Calculations on gaseous MnCp2⁻ (singlet, anion of: bis(cyclopentadienyl)manganese) with B2GP-PLYP-D3(BJ)//ωB97X-D3(BJ) yield an E$_{elec}$(quintet) − E$_{elec}$(singlet) of 1.57 eV and an electronic energy of the septet relative to the singlet of 1.16 eV.